DFT results

N in C2221, at 2 GPa; rVV10 (remark: doubtful: two programs disagree under rVV10); V/N 15.9 Å3/atom
ordered Sn2.5Ge0.5Si2C in Cm, (001)-plane biaxial strain: -1%; DFT-PBEsol; energy difference ΔE with respect to the unstrained lattice 2.405 meV/atom; average of the two in-plane principal stresses (tension taken as positive) -1.822 GPa
Ba4Zr3PbO12 in Im-3m, -0.8% [111] uniaxial strain; DFT-PBEsol; wavenumber of the lowest-lying optical phonon at the Brillouin zone centre (negative if imaginary) -47.27 cm⁻¹
CaCu2P4 in I4/mmm; hybrid DFT (HSE06); E_form -0.34 eV per atom
MgZr3Pt2CuAl2 in Amm2; DFT-PBEsol; Debye temperature Θ_D from the average sound velocity 352.4 K
Hf2GaAs3 in P-4m2; DFT-PBEsol; basal-plane ρλ 14.39 10⁻¹⁶ Ω m²; polycrystalline Poisson's ratio ν (Hill average) 0.254; polycrystalline P-wave velocity 4.672 km/s; S-wave velocity of the polycrystalline material 2.682 km/s; Debye temperature Θ_D from the average sound velocity 338.2 K
TaRu2Pt in I-4m2; hybrid DFT (HSE06); Debye temperature Θ_D from the average sound velocity 449.1 K
Nb4W in I4/m, (001)-plane biaxial strain: +1.5%; rev-vdW-DF2; near-Fermi-level density of states (DOS, window half-width ≈ 0.2 eV) 1.152 states/eV per atom; energy difference ΔE with respect to the unstrained lattice 5.474 meV/atom; average of the two in-plane principal stresses (tension taken as positive) 3.201 GPa
Tl2HgSiSe4 in I-42m, at 1 gigapascals; HISS+SOC; calculated minimum direct band gap 1.284 eV
Mg4ZnCdS6 in C2/m, at 5 gigapascals; hybrid DFT (HSE06); calculated minimum direct band gap 2.746 eV
ilmenite-type CaSnO3, -1% [11-20] uniaxial strain; rigid-ion Morse (force field) (remark: without LO-TO splitting); maximum zone-center phonon frequency (no LO-TO splitting) 738 cm⁻¹
In4NAs3 in Amm2, -2.25% biaxial strain in the (001) plane; HSEsol; V/N 23.6 Å3/atom
LaAlCl6 in Fm-3m; GW (G0W0 from HSE06) (remark: doubtful: the k-points may have missed a band edge, or a crossing of bands); calculated electronic band gap 7.52 eV
CoAsS in Pmn21, sheared by +1.2% between the [010] and [001] axes; DFT-PBEsol (remark: without LO-TO splitting); maximum zone-center phonon frequency (no LO-TO splitting) 404 cm⁻¹
Cu2NiIn in P4/mmm; r²SCAN-L; calculated electronic band gap 0.00 eV
HgPb2Cl4 in C2/m; PET-OMAD-S (machine-learned potential) (remark: without LO-TO splitting); maximum zone-center phonon frequency (no LO-TO splitting) 186 cm⁻¹